DFT results

AgCuGa2Se4 (space group I-4) | r²SCAN | shear modulus (Hill average) 24.13 GPa | Young's modulus (Hill average) 64.25 GPa | elastic constant C11 84.81 GPa | elastic constant C12 52.75 GPa | elastic constant C13 53.72 GPa | elastic constant C33 82.31 GPa
HfZn3Al3 (space group R-3m, No. 166) | SevenNet-0 (machine-learned potential) | bulk modulus 79 GPa
hcp silver (space group P63/mmc, No. 194), In on a lattice site (InAg), 1 in every 36 substituted | HSE06 (remark: doubtful: it includes the strain energy of another functional's geometry) | substitution energy -0.63 eV
Zr2NiZn3 (space group P63/mmc), (10-10) surface, 8.8 Å film | HISS | net moment 0.40 μB per atom
B20 nickel monosilicide | HSEsol | density of states within about 0.4 eV of the Fermi level 0.243 states/eV per atom
ordered Ba0.75Sr0.25AgAs0.5Sb0.5 (space group Cm, No. 8) | r²SCAN | energy of formation -0.92 eV per atom
Rh5Sn (space group C2/m), (010) surface, 5.8 Å film | r²SCAN | mean distance to the nearest neighbour 2.665 Å | distance between the film's outermost nuclei 4.303 Å | shortest distance between two atoms 2.640 Å
VCo3 (space group Pm-3m, No. 221), Mo-for-vanadium substitution (Mo_V), 1 in every 8 substituted | HSE06 | density of states within about 0.4 eV of the Fermi level 0.413 states/eV per atom
L12 MnNi3 (space group Pm-3m), (311) surface, 5.3 Å film | vdW-DF | calculated band gap 0.00 eV [lab value: bulk MnNi3 (ordered fcc, Pm-3m): band gap = 0 eV (metallic, no gap)]
La2YO3 (space group P-3m1, No. 164), neutral La vacancy defect (VLa), 24 atoms per supercell | r²SCAN | density of states within about 0.4 eV of the Fermi level 0.366 states/eV per atom
Zr5Sn3Si (space group P63/mcm, No. 193), neutral Si-on-Sn antisite (SiSn), 36-atom supercell, referenced to the pure elements | PET-OMAD-S (machine-learned potential) | defect formation energy -0.15 eV
LaFe2Ga9 (space group P6/mmm, No. 191), neutral Fe vacancy defect (VFe), 24-atom supercell, referenced to the pure elements | GGA-PBEsol | defect formation energy 0.99 eV
BaAu2InBi (space group I-4m2, No. 119), (100) surface plane, d_slab = 4.7 Å | GGA-PBEsol (remark: doubtful) | density of states within about 0.2 eV of the Fermi level 0.706 states/eV per atom
ordered Hf0.5Ti2.5NbN4 (space group I4/mmm, No. 139) | r²SCAN | density of states within about 0.4 eV of the Fermi level 0.446 states/eV per atom
Y3GeC (space group Cmcm, No. 63), (100) surface plane, d_slab = 7.4 Å | r2SCAN+SOC | density of states within about 0.4 eV of the Fermi level 0.496 states/eV per atom
Na4MgSi2Se6 (space group C2, No. 5), neutral Se-on-Na antisite (SeNa) (site 1 of 4), 26 atoms per supercell | TM | net spin moment of the cell 1 μB | largest spin moment on one atom 0.379 μB